Calculated properties

Task: estimate the r2SCAN+rVV10 result for a film of monoclinic Ag<sub>2</sub>SiS<sub>3</sub>(001) on cubic RuSi(100).
Answer: work of separation 1.69 J/m², shortest distance across 2.38 Å and interface dipole 0.263 eV

Task: estimate the r2SCAN+rVV10 with HSE06 band edges result for cubic Ir(110) deposited on cubic BAs(110) (remark: this method failed a lab check: a barrier's change between two metals on one substrate).
Answer: electron barrier 1.25 eV and hole barrier 0.504 eV